First-principles data

At the PW91 level, VRh3 (Pm-3m) shows a formation energy of -0.38 eV per atom. According to GGA-PBE, MnFeCo6 (P4/mmm) (remark: doubtful: it includes the strain energy of another functional's geometry) has a formation energy of 0.08 eV per atom. At the PBE+D3(BJ) level, PbSnAs2 (R3m) shows a formation energy of 0.09 eV per atom. According to MACE-MPA-0 (machine-learned potential), InTiO3 (Pm-3m) has a formation energy of -2.20 eV per atom. According to LDA, ZrVPt2Si2 (Pmn2_1) (FM) (remark: doubtful: it includes the strain energy of another functional's geometry) has a formation energy of -0.89 eV per atom. According to PET-MAD-S 1.6+D3(BJ) (machine-learned potential), B2NP (P-6m2) has a formation energy of 0.11 eV per atom. According to GGA-PBEsol, C15 ScAl2 (Fd-3m) has a formation energy of -0.50 eV per atom. When it is measured, the formation enthalpy is -141.6 kJ/mol, or -0.4892 eV/atom (reaction calorimetry). According to GGA-PBEsol, KCuAgI3 (Pmm2) has a formation energy of -0.73 eV per atom. According to RPBE, HfZrWN3 (P3m1) has a formation energy of -0.92 eV per atom. According to MACE-MPA-0 (machine-learned potential), BeMn2S2Se (P3m1) (remark: not the ground state) has a formation energy of -0.57 eV per atom. At the PBE+U level, LiGd3GeS7 (P6_3) shows a formation energy of -1.85 eV per atom. At the GGA-PBEsol level, Hf3NbO8 (I-42m) (remark: doubtful: it includes the strain energy of another functional's geometry) shows a formation energy of -3.33 eV per atom. At the MACE-MPA-0 (machine-learned potential) level, InAl4 (I4/mmm) shows a formation energy of 0.09 eV per atom. According to GGA-PBE, V2WCrN2 (P4mm) has a formation energy of -0.68 eV per atom. According to rev-vdW-DF2, B2NAs (P-6m2) (remark: doubtful) has a formation energy of 0.62 eV per atom. At the GGA-PBEsol level, Fe3Co5 (Pm) shows a formation energy of 0.03 eV per atom. At the r²SCAN level, CaB6 (Pm-3m) shows a formation energy of -0.48 eV per atom. As measured, it has a formation enthalpy of -28.6 kcal/mol (298 K). According to GGA-PBE, Pr3NiGa10 (Pmmm) has a formation energy of -0.56 eV per atom. According to GGA-PBE, Ba2RuNbO6 (P4/mmm) has a formation energy of -2.42 eV per atom. According to LAK, K3ClI2 (P-3m1) (remark: doubtful: it includes the strain energy of another functional's geometry) has a formation energy of -1.97 eV per atom. According to SCAN, Co2Pd (P-3m1) has a formation energy of 0.05 eV per atom. At the r²SCAN level, Nb2OC (Imm2) (remark: doubtful: it includes the strain energy of another functional's geometry) shows a formation energy of -1.27 eV per atom. According to TPSS, Laves phase KBi2 has a formation energy of -0.31 eV per atom. At the LDA level, Sc3YB2N6 (Cm) (remark: doubtful: it includes the strain energy of another functional's geometry) shows a formation energy of -1.49 eV per atom. At the LDA level, Mg2PCl (P-6m2) shows a formation energy of -1.04 eV per atom. According to GGA-PBEsol, KV2O5 (Pmmn) has a formation energy of -2.42 eV per atom. According to r²SCAN, InAlO3 (Pm-3m) has a formation energy of -2.08 eV per atom. At the LDA level, cubic RbPbI3 (Pm-3m) shows a formation energy of -1.28 eV per atom. At the GGA-PBE level, Cd4SeTe3 (R3m) shows a formation energy of -0.59 eV per atom. At the GGA-PBE level, Au6SnGe (Pmm2) (remark: doubtful: it includes the strain energy of another functional's geometry) shows a formation energy of 0.00 eV per atom. At the optB86b-vdW level, Nb2Si3C3Sn2 (R3m) (remark: doubtful: it includes the strain energy of another functional's geometry) shows a formation energy of 0.37 eV per atom. At the RPBE level, Sc2MnFeO6 (R3) (remark: doubtful: it includes the strain energy of another functional's geometry) shows a formation energy of -2.44 eV per atom.